Computed values

Compound, Symmetry, Case, Theory, Remark, Vacuum work function [eV], lab value
AsMnS4, -, two-dimensional structure, r2SCAN, -, 5.7, -
tetragonal Al2Ni2Sc(100), P4/nmm, 3.8 Å thick film, r2SCAN, -, 4.0, -
trigonal AlLa3Pd6Zn2(10-10), P-3m1, 9.8 Å thick film, PBEsol, -, 3.5, -
Ir2Rh, -, "film, in (001) orientation,, ca. 11 Å thick", LDA, -, 5.7, -
monoclinic As6LaY5(010), C2/m, 18.5 Å thick film, HISS, -, 4.1, -
tetragonal Pd2TaZn(110), P4/mmm, 8.0 Å thick film, r²SCAN+SOC, -, 4.5, -
tetragonal Cu2La2Mg(101), P4/mbm, 7.0 Å thick film, PBEsol, -, 3.0, -
monoclinic Au6In2Pd(001), C2/m, 8.0 Å thick film, HSE06, -, 4.9, -
Co2Se3, -, "(0001) film, about 10 Å thick, with Fe for the outermost Co", rVV10, "doubtful: the cells may differ in a second way, such as a distortion that only some of them made, so their differences needn't come from the stated change", 5.2, -
MgZrAl, P-62m, "(10-10) surface, 20.4 Å film", HSE06, -, 3.9, -
tetragonal PSiTa(100), P4/nmm, 5.1 Å thick film, PBEsol, -, 4.8, -
MgLaY, -, "(100) film, about 8 Å thick, with Cd for the outermost Mg", r2SCAN, -, 3.1, -
rhombohedral Eu2IP(11-20), R-3m, 6.4 Å thick film, PBEsol, -, 2.8, -
orthorhombic F3OOs, Cmcm, "two-dimensional structure, layer count 1", r²SCAN+D3(BJ), -, 7.9, -
tetragonal AgNiTi(110), I4mm, 8.9 Å thick film, HSE06, -, 4.4, -
tetragonal ordered Ta0.1Nb0.9(110), P4/mmm, 6.9 Å thick film, HSE12s, -, 4.7, -
trigonal Pt3SeTe5(10-10), P31m, 18.1 Å thick film, r2SCAN, -, 4.9, -
AgSc6Zr2, -, "film, in (10-10) orientation,, ~15 Å thick, indexed on the ordered crystal's axes", HSE06, -, 3.7, -
CrCo5, C2/m, "(100) surface, 14.7 Å film", r2SCAN, doubtful, 4.4, -
hexagonal Cu3Mg2P(10-10), P63/mmc, 4.3 Å thick film, PBEsol, -, 3.8, -
rhombohedral Al4Ir2Mn(0001), R-3m, 20.1 Å thick film, r2SCAN, -, 4.1, -
Li2CdGe, Fm-3m, "(110) surface, 4.5 Å film", LDA, -, 3.7, -
cubic LaN2(110), Fm-3m, 4.1 Å thick film, MS-PBEl, "doubtful: the cells may differ in a second way, such as a distortion that only some of them made, so their differences needn't come from the stated change", 2.7, -
CrB2, R-3m, "(11-20) surface, 5.8 Å film", r²SCAN+SOC, doubtful, 5.2, "CrB2 (P6/mmm): work function = 3.36 eV (thermionic constant term, thermionic emission)"